Calculations on the etch step (*O)SiF3 + HF(g) + HF(g) → *OH + HF(g) + SiF4(g) (HF breaking the last Si-O back bond, with a second HF as the proton's relay; once the site has reacted with 1 HF) on amorphous SiO₂ with an OH coverage of 4.1 nm⁻² (Si site, starting bonds (Å): F 1.56, F 1.57, F 1.57, O 1.59, cell 1.45 nm²) with rev-vdW-DF2//r2SCAN+rVV10 (remark: not checked against measurements; one patch of a glass that a learned potential made; one site of one small amorphous model; the surface is metastable, as it has a lower form) yield a total adsorption energy of both molecules before reaction, negative if bound of -1.25 eV, a reaction energy at infinite separation of both reactants and products of -0.23 eV, an energy change from the separated reactants to the products as adsorbed, desorption not included of -0.99 eV and an E_des,total (both gaseous products) of 0.76 eV. With HSE06 on r2SCAN+rVV10 geometries, we obtain for a vacuum-separated Hf₀.₅Zr₀.₅O₂ (001) slab containing 6 cation planes and constructed from the non-centrosymmetric orthorhombic structure (space group Pca2_1) (spontaneous polarization along c, Hf and Zr on alternating atomic planes, positive surface decorated with F⁻ and negative surface with H⁺, each at 1 per 26 Å²) (remark: not checked against measurements; rough, as the bare film leaves this phase) an energy of reaction of the pristine film with HF, per charge pair formed on its faces (negative if exothermic) of -0.986 eV. Calculations on HexSH adsorbed on bare Mo(110) (molecular adsorbate, areal density 0.89 nm⁻²) with r2SCAN+rVV10 (remark: at best metastable, as a reacted form is lower in r2SCAN+rVV10) yield a shortest S-Mo bond length between adsorbate and surface of 2.43 Å, a maximum adsorption-induced S–C bond length change of 0.025 Å, a maximum adsorption-induced S–H bond length change of 0.021 Å and a maximum adsorption-induced C–H bond length change of 0.020 Å. With r2SCAN+rVV10 with HSE06 band edges, we obtain for a substitutional cobalt impurity at the germanium site (CoGe) in alpha-germanium monotelluride in R3m, no. 160 (under the most favourable growth conditions for the dopant, Δμ_Co = -0.57 eV and Δμ_Ge = -0.06 eV relative to the elemental phases) (remark: not checked against measurements) an energy of formation for net charge +1 with the electron chemical potential at the VBM of 1.91 eV, an energy of formation for net charge 0 with the electron chemical potential at the VBM of 1.19 eV, an energy of formation for net charge -1 with the electron chemical potential at the VBM of 1.25 eV, an energy of formation for net charge -2 with the electron chemical potential at the VBM of 1.98 eV, an energy of formation for net charge -3 with the electron chemical potential at the VBM of 2.46 eV and a formation energy ΔE_f with the Fermi level at the center of the bandgap of 0.89 eV. Calculations on rock salt AlN with Be on 12.5% of the cation sites and Si on 12.5% of the cation sites (stress-free, one quasi-random Al36Be6Si6N48 cell) with r2SCAN+rVV10 yield a Bader charge of Al (average) of 2.55 e, a Bader charge of Si (average) of 3.17 e, a Bader charge of Be (average) of 1.75 e and a Bader charge of N (average) of -2.52 e. With DFT (PBEsol), we obtain for a surface Si vacancy on Si-terminated ScSi(110) (CrB structure) (unreconstructed surface, lowest-energy termination) (remark: the same calculation in r2SCAN missed its lab check on pure metals' adatoms; a lower path may exist; this ideal face wouldn't be stable in equilibrium) an energy barrier to migration at right angles to [001] of 1.87 eV and a diffusion activation energy normal to [001], including the defect formation energy, for the stoichiometric crystal at 300 °C of 2.22 eV. Calculations on an In atom (bonded to 6 O; 3.85 Å from the defect) at an O vacancy holding one H (charge -1; as H on metal; the missing O was bonded to 4 In; nearest metals Ga at 1.6 Å, In at 2.2 Å, In at 2.3 Å, In at 2.6 Å and In at 3.7 Å) in amorphous In-Ga-O with In:Ga = 3:1 with LAK on r2SCAN geometries (remark: such values missed their lab check, which had only other elements; a learned potential made the glass; it may ionize in a larger cell; metals trap two of the electrons, and in HSE06 such forms are almost never as stable as charge +1) yield a ¹¹⁵In NQCC (C_Q) of -209 MHz. Calculations on a substitutional lanthanum impurity at the zirconium site (LaZr) in baddeleyite (zirconium dioxide) (charge 0, spin 1/2, about C1 symmetry, nucleus: O with 1 O at 2.10 Å and 4 Zr at 2.21 to 2.47 Å, 2.1 Å from the atom with the most spin) with hybrid DFT (HSE06) (remark: a lower, rearranged state exists) yield an isotropic ¹⁷O hyperfine constant A_iso of -73.3 MHz, an axial component of the ¹⁷O hyperfine tensor, (A∥ − A_iso)/2 of -73.8 MHz, a ¹⁷O nuclear quadrupole coupling e²Qq/h of -7.25 MHz, a η of 0.04, a Voronoi spin population of the atom of 0.457 electrons and a PAW-sphere s spin population of the atom of 0.012 electrons.